Formula	Symmetry	Case	Method	Result
rock salt LaP	Fm-3m, No. 225	under biaxial strain of +1.5% in the (001) plane	PBE+D3(BJ)	strain energy per atom 7.213 meV atom⁻¹; half-trace of the in-plane stress tensor (compression negative) 2.767 GPa
Mg3Zn2O5	R-3m, No. 166	-3% [1-100] uniaxial strain, lateral dimensions fixed	SevenNet-l3i5 (machine-learned potential)	strain energy per atom 7.861 meV atom⁻¹; σ_uniaxial (tensile > 0) -8.741 GPa
BaSrHf2O6	P4/mmm	-0.8% biaxial strain in the (110) plane	PET-OMat-S+D3(BJ) (machine-learned potential)	strain energy per atom 0.667 meV atom⁻¹; half-trace of the in-plane stress tensor (compression negative) -2.678 GPa
luzonite-type In3GaAs4	P-43m	+3% biaxial strain in the (001) plane	DFT (PBEsol)	strain energy per atom 10.51 meV atom⁻¹; half-trace of the in-plane stress tensor (compression negative) 2.173 GPa